Simulation summary

compound; space group; functional; critical temperature within the anisotropic Migdal–Eliashberg formalism [K]
Nd2Zn2Ga3; Cmcm, orthorhombic; anisotropic Eliashberg theory in PBEsol; 0.4
Li2Ag7Ga3; I4/mmm, tetragonal; anisotropic Eliashberg theory in PBEsol; 0.4